{"compound": "reaction of NbBr5 with H2O2 to form Nb(OOH)Br4 and HBr in the gas phase", "method": "ωB97X-D3(BJ)", "internuclear separation of the reacting Nb–Br bond in the first reactant [Å]": 2.45, "Mayer bond order of the first reactant's reacting niobium–bromine bond": 1.16, "first reactant's Hirshfeld charge on niobium [e]": 0.61, "r(H-O) for the reacting bond of reactant 2 [Å]": 0.97, "MBO(H–O) for the reacting bond in the second reactant": 0.98}
{"compound": "the reaction CHCCHCHCO* → CHCCHCHC* + O* on Ir(100)", "method": "optB88-vdW//rev-vdW-DF2", "remark": "not checked against measurements", "ΔE_r (each adsorbed species calculated separately) [eV]": 0.13}
{"compound": "gallium(III) phosphide", "system": "Cd–Cd complex (Cd_Ga–Cd_Ga), global-minimum configuration found for each charge state", "method": "r²SCAN", "remark": "not checked against measurements", "Ω_rel for q = -1 with E_F at the valence-band maximum [Å3]": 17.5, "relaxation volume ΔV_rel of the -1 charge state, Fermi energy at the conduction band edge [Å3]": 20.6, "lower bound over defect orientations of the formation energy change per unit tensile biaxial strain in the (001) plane, charge -1, Fermi level at VBM [meV/%]": -132, "largest (most positive) strain derivative of the formation energy among defect orientations, (001) biaxial tension, charge state -1, Fermi level at the valence band maximum [meV/%]": -67, "strain sensitivity of the defect formation energy under [110] uniaxial tensile stress, signed minimum over orientations (q = -1, Fermi level at VBM) [meV/%]": -75, "strain coefficient of the formation energy (tension positive) for uniaxial loading along [110] with free lateral relaxation, most positive over orientations, charge -1, Fermi level at E_V [meV/%]": 10}
{"compound": "V_Si near the interface of HfO2-capped SiO2 on Si0.75Ge0.25(001) strained to Si", "system": "Si0.75Ge0.25 side, 3.1 Å from interface 1, i.e. the upper (001) face of Si0.75Ge0.25 meeting SiO2", "method": "HISS", "remark": "one site in one model; the same calculation in HSE06 missed its lab check", "ε(+1/0) − E_VBM, Si0.75Ge0.25 [eV]": 0.11}
{"compound": "bare CoSi2(111), ending in a Si-Co-Si trilayer", "system": "ordered monolayer of the phosphonic acid C4H11O3P (R-PO(OH)2 → RPO3H* + ½ H2, R = butyl), 4.1 molecules/nm², 2 per cell", "method": "BEEF-vdW on rev-vdW-DF2 geometries", "remark": "this kind of calculation missed its lab check; such changes were mostly too negative; a packing that reacted further is lower, so the layer may not last", "WF shift vs. uncoated substrate [eV]": -1.85}
{"compound": "bilayer of GaSe-type GaInTe2 (Te-Ga-In-Te from the bottom) on GaSe-type GaInTe2 (Te-In-Ga-Te from the bottom) sliding from AbbA BaaB to AbbA CbbC stacking", "system": "site order: bottom to top, uppercase = anion", "method": "optB86b-vdW", "remark": "not checked against measurements", "a (constrained to the monolayer lattice constant a_ML) [Å]": 4.192}
{"compound": "gallium(III) arsenide", "system": "Au substitutional on Ga (Au_Ga), global-minimum configuration found for each charge state", "method": "r²SCAN", "lowest eigenvalue of the elastic dipole tensor in charge state -1, with the Fermi level at the VBM (positive for lattice expansion) [eV]": -1.6, "middle of the three eigenvalues of the elastic dipole P, charge state q = -1, Fermi level pinned at the VBM, P > 0 for expansion [eV]": 3.7, "elastic dipole tensor, max. principal value (q = -1, E_F at VBM, > 0 for expansion) [eV]": 3.7}
{"compound": "uncovered (111) face of In2O3 in its bixbyite form", "system": "Cl atom (bonded to 2 In of the surface) of reacted ZrCl4 (split into Cl3Zr (on In and O) and Cl (on In)), adsorbate coverage of 0.56 per nm²", "method": "PBEsol ΔSCF on r2SCAN+rVV10 geometries", "remark": "not checked against measurements; other products may be lower", "Cl 2p3/2 binding energy minus that of Cl bonded to Zr in gaseous ZrCl4 [eV]": -2.64}
{"compound": "gas-phase addition RuO4 + SiCl(CH3)3 → RuO3(Si(CH3)3(O))Cl", "method": "PW6B95-D3(BJ)//ωB97X-D3(BJ)", "remark": "not checked against measurements", "activation enthalpy at 298 K relative to the separated reactants on the singlet surface [kJ/mol]": 131.1}
{"compound": "gaseous CF2=CFCH=CH2", "system": "name: 1,1,2-trifluoro-1,3-butadiene", "method": "binary-encounter-Bethe (BEB) theory on G0W0 levels//ωB97X-D3(BJ)", "remark": "not checked against measurements", "total electron impact ionisation cross-section at 70 eV [Å²]": 11.1, "total electron impact ionisation cross-section at 100 eV [Å²]": 11.5, "total electron impact ionisation cross-section at 200 eV [Å²]": 9.93, "total electron impact ionisation cross-section at 500 eV [Å²]": 6.27, "total electron impact ionisation cross-section at 1000 eV [Å²]": 3.92}
{"compound": "Ru(10-10) + 8.7 S/nm² (adsorbed on the bare surface)", "system": "reaction H2S(g) → S(surface) + H2(g), 0.92 nm² surface cell", "method": "RPBE//r2SCAN+rVV10", "remark": "r2SCAN+rVV10 missed its lab check; r2SCAN+rVV10's magnetism here may be an artefact", "mean reaction energy between zero coverage and this coverage [eV]": -1.92}
{"compound": "wurtzite GaN", "space_group": "P63mc", "system": "Hg on Ga's site, charge +1, spin 1, about Cs symmetry, nucleus: Ga with 4 N at 1.93 to 1.94 Å, 1.94 Å from the atom with the most spin, mean of 2 alike", "method": "DD-PBE0 on HSE06 geometries", "e²qQ/h for ⁶⁹Ga [MHz]": 10.9, "Voronoi spin population of the atom [electrons]": -0.004}
{"compound": "one Ti atom filling a single Ni vacancy 1.4 Å beneath the Al-terminated (100) facet of NiAl", "method": "rev-vdW-DF2", "remark": "this method missed its lab check on pure metals; the clean slab may be magnetic; metastable, as a structure with a displaced host atom lies lower", "Ti-for-Ni substitutional energy E_subst (reference states: pure solid Ti, pure ferromagnetic solid Ni) [eV]": 1.21}
{"compound": "S on As's site in free-standing monolayer arsenene (buckled honeycomb)", "method": "HSE06", "remark": "not checked against measurements", "formation energy, neutral charge state, elemental references α-S and solid As [eV]": 0.75, "formation energy in the neutral charge state, As chemical potential taken from the monolayer, others from the pure elements [eV]": 0.72}
{"compound": "α-aluminum oxide", "system": "C–Si complex (C_O–Si_Al), global-minimum configuration found for each charge state", "method": "HSE06", "remark": "not checked against measurements", "acceptor ionization energy (0/-) [eV]": 4.77, "rate of change with pressure of E_T − E_V for the (0/-1) level [meV/GPa]": 13, "pressure coefficient of the energy separation from the (0/-1) level up to the CBM [meV/GPa]": 38}
{"compound": "ZrO2:Sc,W (12.5 and 6.25 cat%, respectively) in the monoclinic P21/c phase", "system": "no applied stress, one SQS realization with cell contents Zr26Sc4W2O64", "method": "r2SCAN+rVV10", "density ρ [g cm⁻³]": 5.928, "effective phonon frequency of the polar modes [cm⁻¹]": 344}
{"compound": "interstitial H near the interface of ZrO2/SiO2 on Si(001)", "system": "2.4 Å into the amorphous ZrO2 from interface 2, the first interface of SiO2 with ZrO2, bonded to 1 O at charge +1, bonded to 2 Zr at charge -1, Fermi level at the VBM of Si, against H2 molecules", "method": "HSE06", "remark": "one site in one model; the H stays a proton, with its electrons on the stack's own atoms; not checked against measurements", "formation energy, charge state 0 [eV]": 0.61}
{"compound": "bimolecular gas-phase exchange SiF4 + BBr3 → SiBrF3 + BBr2F", "method": "ωB97M-V//ωB97X-D3(BJ)", "remark": "not checked against measurements", "activation enthalpy at 298 K relative to the separated reactants on the singlet surface [kJ/mol]": 106.5}
{"compound": "zinc(II) oxide", "system": "Mn substitutional on Zn (Mn_Zn), defect conc. 1E20/cm3, q = +1, 4 unpaired e⁻, directional avg., excl. free-carrier scattering", "method": "HSE06 (partly with r2SCAN force constants) + T-matrix and Boltzmann transport", "remark": "the same calculation in r2SCAN missed its lab check on dopants that give free carriers; the defect's scattering is probably a little low; leaves out scattering by the defect's spin or reorientation; from a small supercell, whose images affect the defect strongly", "phonon thermal conductivity at 200 K [W/mK]": 56.6, "phonon thermal conductivity at 400 K [W/mK]": 28.6, "phonon thermal conductivity at 600 K [W/mK]": 18.6}
{"compound": "TaSi2", "space_group": "P6222", "system": "H trapped at a vacancy of Ta", "method": "r2SCAN+rVV10 on rescaled r2SCAN geometries", "remark": "not checked against measurements", "log₁₀ c_v for 50% H trapping at 100 °C (c_v in vacancies per host atom)": -8.8, "log₁₀ c_v for 50% H trapping at 400 °C (c_v in vacancies per host atom)": -5.3, "log₁₀ c_v for 50% H trapping at 800 °C (c_v in vacancies per host atom)": -3.6}
{"compound": "bare TiN(100)", "system": "N atom (in C2H6N; bonded to 2 C, and to Ti of the surface) of the adsorbed product of the step SiH(NMe2)3 → SiH(NMe2)2* + NMe2*, coverage 0.86 per nm²", "method": "RPBE ΔSCF on r2SCAN+rVV10 geometries", "remark": "not checked against measurements; the program warned about the relaxation's electronic state; the product may have lower forms", "N 1s CLS (ref.: N bonded to 2 C and Si in SiH(NMe2)3 gas, WF of adsorbate-free surface added) [eV]": -3.30}
{"compound": "hydroxylated α-cristobalite SiO2(101) with 4.9 single silanols per nm²", "system": "reaction O-Fe(C5H5)* + H2O → O-Fe(OH)* + CpH (co-reactant's ligand exchange; following O-H* + FeCp2 → O-Fe(C5H5)* + CpH; the grafted Fe is bonded to one O and one OH of the surface), 1.63 nm² surface cell", "method": "transition-state theory on HSE06-D3(BJ)//r2SCAN+rVV10", "remark": "r2SCAN+rVV10 missed its lab check on barriers; the products lie above the transition state", "base-10 logarithm of the rate constant (s⁻¹) at 300 °C, with an intermediate as the initial state": 6.8, "base-10 logarithm of the rate constant (s⁻¹) at 400 °C, with an intermediate as the initial state": 7.6}
{"compound": "ordered PbZr0.5Ti0.5O3", "space_group": "R3m, rhombohedral", "system": "Co substitutional on Zr (Co_Zr), using elemental reference phases for the atomic chemical potentials", "method": "rev-vdW-DF2 with HSE06 band edges", "remark": "not checked against measurements", "formation energy for E_F in the middle of the band gap [eV]": 7.19, "lowest-formation-energy charge state at midgap [e]": -1}
{"compound": "Pt(PF3)2/Pt(111)", "method": "rev-vdW-DF2", "remark": "this method missed its lab check; some starts fell apart, so it may be short-lived", "formation energy relative to Pt(s), HF(g), PH3(g) and H2(g) [eV]": -5.29}
{"compound": "Ti2CN", "space_group": "I41/amd", "system": "Pt migration by the vacancy mechanism, an ordered alloy, on Ti's site, paired with a vacancy of Ti", "method": "r²SCAN", "Bader charge on Pt in the most stable configuration [e]": 0.66, "μ(Pt) in the lowest-energy state [μ_B]": 0, "ground-state relaxation volume [Å3]": 0.6, "d_min(Pt-C) in the lowest-energy configuration [Å]": 2.10, "d_min(Pt-N) in the lowest-energy configuration [Å]": 2.14}
{"compound": "a-HfO2/a-InGaZn4O7 stack", "system": "O vacancy with added N (charge -1; 0.9 Å into the amorphous InGaZn4O7 from the interface; nearest its centre are N at 0.0 Å, Ga at 1.9 Å and Zn at 2.0 Å) in a stack", "method": "PBEsol on HSE06 geometries", "remark": "atoms' shifts narrowly missed their lab check; one small model of the interface", "initial-state ΔBE(O 1s) due to the defect (single atom, higher ΔBE of 2 site types 3.5 Å from defect center) [eV]": -0.06}
{"compound": "CH3CCH/Rh(100)", "method": "detailed balance with unit sticking on rev-vdW-DF2", "remark": "this method missed its lab check on binding energies", "log₁₀ of the desorption rate coefficient in s⁻¹ at 200 °C": -17.3, "log₁₀ of the desorption rate coefficient in s⁻¹ at 300 °C": -11.3, "log₁₀ of the desorption rate coefficient in s⁻¹ at 400 °C": -7.1}
{"compound": "IrAl", "space_group": "Pm-3m, cubic", "system": "La diffusion via vacancies, on the Ir sublattice, in a pair with one Ir vacancy", "method": "r²SCAN", "Bader charge on La at the saddle point [e]": 1.19, "μ(La) at the transition state [μ_B]": 0, "transition-state relaxation volume [Å3]": 22.2, "shortest La–Ir separation in the transition-state geometry [Å]": 2.41, "shortest La–Al separation in the transition-state geometry [Å]": 2.90}
{"compound": "Ge vacancy near the SiO2 interface with fully relaxed (001)-oriented Si0.25Ge0.75", "system": "E_F at the VBM of Si0.25Ge0.75, vs. Ge, 6.1 Å into the Si0.25Ge0.75 from interface 2, site bonded to 3 Ge + 1 Si", "method": "HSE06", "remark": "one site in one model; a nearby site is lower; a lower state of another sort isn't counted; not checked against measurements", "formation energy, charge state -2 [eV]": 4.35}
{"compound": "bare Cu2O (111) substrate", "system": "C atom (in C6H16NSi; bonded to H, N and 2 C; one of 2 alike) of reacted SiH3(NiPr2) (split into C6H16NSi (on Cu and O) and H (on Cu)), adsorbate coverage of 0.81 per nm²", "method": "r2SCAN ΔSCF on r2SCAN+rVV10 geometries", "remark": "its lab check passed, but had no case like this; another termination may be more stable; the surface is metastable, as it has a lower form; includes a rearrangement of the slab; other products may be lower; less sure, as electrons probably drifted into a level that the hole pulls down", "E_B(C 1s) (adsorbate-free surface E_vac = 0, calibrated to one experimental line) [eV]": 291.45}
{"compound": "adsorbed cyclo[C(CH2)CHCHCHCH] on Si-terminated ZrSi2(021) (lattice setting c < a < b)", "method": "RPBE//rev-vdW-DF2", "remark": "the same calculation in rev-vdW-DF2 missed its lab check on binding energies", "harmonic-oscillator adsorption free energy at 10 Pa, 200 °C [eV]": 0.28, "harmonic-oscillator adsorption free energy at 10 Pa, 300 °C [eV]": 0.56, "harmonic-oscillator adsorption free energy at 10 Pa, 400 °C [eV]": 0.84}
{"compound": "hydroxylated (001) surface of monoclinic HfO2 with 7.6 bridging OH groups per nm²", "system": "O atom (bonded to H and C; accepting an H bond from O, donating an H bond to O) of intact adsorbed hexafluoroacetylacetone (enol), adsorbate coverage of 0.95 per nm²", "method": "HSE06 ΔSCF on r2SCAN+rVV10 geometries", "remark": "not checked against measurements; at best metastable, as a reacted form is lower", "O 1s XPS binding-energy shift w.r.t. O bonded to H and C in gas-phase 1,1,1,5,5,5-hexafluoro-2,4-pentanedione (Hhfac) [eV]": -1.80}